crystal & space group & system & theory & remark & result \\
\hline
Al$_6$Ge$_5$ & #167 & Bi dopant on an Al site, 4.17% Bi-doped & N12-SX & doubtful & computed largest gap near E_F 0.354 eV; computed energy gap between occupied and unoccupied states 0.354 eV \\
SrCa3Au4 & P4/mmm & neutral Ca interstitial, 32-atom cell, from the pure elements & HSE06 & doubtful: it includes the strain energy of another functional's geometry & E_f 3.07 eV \\
Hf3GeO8 & P2/m & neutral missing O atom (V_O) (site 4 of 4), 24-atom supercell, referenced to the pure elements & MS-PBEl & doubtful: it includes the strain energy of another functional's geometry & E_f 6.85 eV \\
Fe2Ir5Ni2 & C2/m & - & r2SCAN & not the ground state & lattice parameter a 11.12 angstrom; b-axis lattice constant 3.778 angstrom; cell length c 5.937 angstrom; mass density 16.69 g/cc; nearest-neighbor distance averaged over all atoms 2.607 angstrom; angle between the a and c axes of the conventional cell 108.3 degrees \\